DFT (r2SCAN) gives monoclinic LaBa3O4 (31-1) (C2/m) a workfunction of 2.52 eV.